According to DFT-PBEsol, the (010) surface of ScVSi2 [Pmc21] (15.1 Å film) has a surface energy per unit area of 1.99 J/m2.

At the PET-OMAD-S (machine-learned potential) level, a (100) slab of theta-Al2Cu (film thickness 12.0 Å) shows a surface energy per unit area of 1.47 J/m2.